Simulation summary

Formula & Space group & Functional & Cell volume per atom [Å³ per atom] \\
\hline
ordered W$_{0.5}$Mo$_{0.5}$N & P3m1, trigonal & LDA & 9.8 \\